First-principles data

crystal, symmetry, method, result
rhombohedral AgBiSe2, R-3m, r2SCAN shifted to the HSE06 gap, refractive index at long wavelengths 4.26; electronic permittivity 18.1; refractive index at 589 nm 6.05; birefringence at long wavelengths 0.175; birefringence at 589 nm 0.041; onset of direct absorption at 1 per μm 1.40 eV
orthorhombic V2Pd8Cu, Immm, DFT (r2SCAN), mean Bader charge (V) 1.30 e; mean Bader charge (Pd) -0.35 e; mean Bader charge (Cu) 0.23 e
BaCoAtO6, P312, r2SCAN+U, field gradient Vzz (Ba) -16.9 ×10²¹ V/m²; field gradient's asymmetry (Ba) 0.00; quadrupole coupling size (Ba) 96.2 MHz; highest NQR line (Ba) 48.1 MHz; field gradient Vzz (Co) 1.56 ×10²¹ V/m²; field gradient's asymmetry (Co) 0.00
tetragonal LuOs2Si2, I4/mmm, DFT (r2SCAN), resistivity times mean free path along worst axis 13.4 ×10⁻¹⁶ Ω m²